In-Ga-Zn oxide (amorphous, 1:1:2 metal atomic ratio), In atom (neighbours O at 2.05, 2.09, 2.11, 2.14 and 2.20 Å; nearest metal Zn at 2.95 Å), quenched, defect-free, sample ID 5 | LAK ΔSCF on r²SCAN geometries (remark: not checked against measurements; a learned potential made the glass) | ΔE_B(In 3d) with respect to the pristine-film In average: -0.03 eV
In-Ga-Zn oxide (amorphous, 5:1:3 metal atomic ratio), Zn atom (bonded to 4 O at 1.91 to 2.21 Å), quenched, defect-free, sample ID 1 | r²SCAN with semicore states (remark: such values missed their lab check; a learned potential made the glass) | nuclear quadrupole coupling constant C_Q of ⁶⁷Zn: -27.5 MHz